Simulation summary

[B2GP-PLYP-D3(BJ)//ωB97X-D3(BJ)] gas-phase dissociative electron attachment e⁻ + MoCpF → MoCp + F⁻ (remark: not checked against measurements): thermochemical threshold energy at 0 K = 3.28 eV